First-principles data

| formula | system | functional | remark | result |
|---|---|---|---|---|
| [Ge(OH)4](aq) + C6H6O3 ⇌ [Ge(C6H5O3)(OH)3(H2O)](aq) | ligand, in any protonation state: maltolate | DLPNO-CCSD(T)/CBS//B3LYP-D4 plus ωB97M-V/SMD solvation with no outer waters | not checked against measurements, and ωB97M-V/SMD's mean absolute error on binding constants is 9.3 log units | base-10 logarithm of the equilibrium constant at 25 °C -4.8 |
| formation of [Zr(C2H4NO2)(OH)(H2O)4]²⁺ from [Zr(OH)2(H2O)6]²⁺ and C2H5NO2 with release of 3 H2O in aqueous solution | ligand, in any protonation state: acetohydroxamate | PBE0-D3(BJ)/SMD//B3LYP-D4 with 12 explicit outer waters | not checked against measurements, and ωB97M-V/SMD's mean absolute error on binding constants is 2.5 log units | base-10 logarithm of the equilibrium constant at 25 °C 10.8 |
| [Hf(OH)4(H2O)2](aq) + C3H7NO3 ⇌ [Hf(C3H6NO3)(OH)3(H2O)](aq) + 2 H2O | ligand, in any protonation state: L-serinate | r²SCAN-D4/SMD//B3LYP-D4 with no outer waters | not checked against measurements, and ωB97M-V/SMD's mean absolute error on binding constants is 9.3 log units | base-10 logarithm of the equilibrium constant at 25 °C 3.4 |
| the aqueous equilibrium [TiO(OH)4]²⁻ + C3H6O3 ⇌ [TiO(C3H4O3)(OH)2]²⁻ + 2 H2O | ligand, in any protonation state: L-lactate | ωB97M-V/C-PCM//B3LYP-D4 with no outer waters | not checked against measurements, and ωB97M-V/SMD's mean absolute error on binding constants is 9.3 log units | base-10 logarithm of the equilibrium constant at 25 °C 17.5 |
| ligand-exchange equilibrium [WO2(C3H2O4)(OH)(H2O)]⁻ + C3H4O4 ⇌ [WO2(C3H3O4)2(OH)]⁻ + H2O in water | ligand, in any protonation state: malonate | ωB97M-V/C-PCM//B3LYP-D4 with no outer waters | not checked against measurements, and ωB97M-V/SMD's mean absolute error on binding constants is 9.3 log units | base-10 logarithm of the equilibrium constant at 25 °C -0.6 |
| reaction of [ReO3(OH)(H2O)] with C4H6O6 in water to give [ReO3(C4H5O6)(H2O)] and H2O | ligand, in any protonation state: L-tartrate | PBE0-D3(BJ)/SMD//B3LYP-D4 with no outer waters | not checked against measurements, and ωB97M-V/SMD's mean absolute error on binding constants is 9.3 log units | base-10 logarithm of the equilibrium constant at 25 °C -1.9 |
| reaction of [Pt(OH)4(H2O)2] with C2H3N3 in water to give [Pt(C2H3N3)(OH)4(H2O)] and H2O | ligand, in any protonation state: 1,2,4-triazole | ωB97M-V/C-PCM//B3LYP-D4 with no outer waters | not checked against measurements, and ωB97M-V/SMD's mean absolute error on binding constants is 9.3 log units | base-10 logarithm of the equilibrium constant at 25 °C 9.1 |
| the aqueous equilibrium [MoO(OH)4]⁻ + HF ⇌ [MoOF(OH)3(H2O)]⁻ | - | LC-ωPBE-D3(BJ)/SMD//B3LYP-D4 with no outer waters | not checked against measurements, and ωB97M-V/SMD's mean absolute error on binding constants is 9.3 log units | base-10 logarithm of the equilibrium constant at 25 °C 5.4 |
| [Sb(H2PO4)(OH)2(H2O)2](aq) + H3PO4 ⇌ [Sb(H2PO4)2(OH)(H2O)](aq) + 2 H2O | ligand, in any protonation state: phosphate | DLPNO-CCSD(T)/CBS//B3LYP-D4 plus ωB97M-V/SMD solvation with no outer waters | not checked against measurements, and ωB97M-V/SMD's mean absolute error on binding constants is 9.3 log units | base-10 logarithm of the equilibrium constant at 25 °C 5.1 |
| the aqueous equilibrium [Mo(OH)4(H2O)2] + C3H4O4 ⇌ [MoO(C3H2O4)(H2O)3] + 2 H2O | ligand, in any protonation state: malonate | r²SCAN-D4/SMD//B3LYP-D4 with 12 explicit outer waters | not checked against measurements, and ωB97M-V/SMD's mean absolute error on binding constants is 2.5 log units | base-10 logarithm of the equilibrium constant at 25 °C -0.4 |
| aqueous-phase addition reaction [MoO4]²⁻ + C7H6O3 → [MoO3(C7H4O3)(H2O)]²⁻ | ligand, in any protonation state: salicylate | PBE0-D3(BJ)/SMD//B3LYP-D4 with 12 explicit outer waters | not checked against measurements, and ωB97M-V/SMD's mean absolute error on binding constants is 2.5 log units | base-10 logarithm of the equilibrium constant at 25 °C -0.5 |
| the aqueous equilibrium [Zr(OH)4(H2O)2] + C4H6O4 ⇌ [Zr(C4H4O4)(OH)2(H2O)2] + 2 H2O | ligand, in any protonation state: succinate | ωB97M-V/SMD//B3LYP-D4 with 12 explicit outer waters | not checked against measurements, and ωB97M-V/SMD's mean absolute error on binding constants is 2.5 log units | base-10 logarithm of the equilibrium constant at 25 °C 4.3; ΔrG⦵(25 °C) -24.4 kJ/mol |
| [MoO(OH)3(H2O)](aq) + H4SiO4 ⇌ [MoO(H3SiO4)(OH)2(H2O)2](aq) | ligand, in any protonation state: silicate | ωB97M-V/SMD//B3LYP-D4 with no outer waters | not checked against measurements, and ωB97M-V/SMD's mean absolute error on binding constants is 9.3 log units | base-10 logarithm of the equilibrium constant at 25 °C 0.1; ΔrG⦵(25 °C) -0.6 kJ/mol |
| the aqueous equilibrium [As(C2H4NO2)(OH)2] + C2H5NO2 ⇌ [As(C2H4NO2)2(OH)] + H2O | ligand, in any protonation state: glycinate | DLPNO-CCSD(T)/CBS//B3LYP-D4 plus ωB97M-V/SMD solvation with no outer waters | not checked against measurements, and ωB97M-V/SMD's mean absolute error on binding constants is 9.3 log units | base-10 logarithm of the equilibrium constant at 25 °C -3.8 |
| formation of [Hf(C2H3NO2)(OH)4]²⁻ and 2 H2O from [Hf(OH)6]²⁻ and C2H5NO2 in aqueous solution | ligand, in any protonation state: acetohydroxamate | ωB97M-V/SMD//B3LYP-D4 with no outer waters | not checked against measurements, and ωB97M-V/SMD's mean absolute error on binding constants is 9.3 log units | base-10 logarithm of the equilibrium constant at 25 °C 6.6; ΔrG⦵(25 °C) -37.4 kJ/mol |
| aqueous-phase addition reaction [Ge(H2SiO4)(OH)4]²⁻ + H4SiO4 → [Ge(H3SiO4)2(OH)4]²⁻ | ligand, in any protonation state: silicate | ωB97M-V/SMD//B3LYP-D4 with 12 explicit outer waters | not checked against measurements, and ωB97M-V/SMD's mean absolute error on binding constants is 2.5 log units | base-10 logarithm of the equilibrium constant at 25 °C 2.5; ΔrG⦵(25 °C) -14.0 kJ/mol |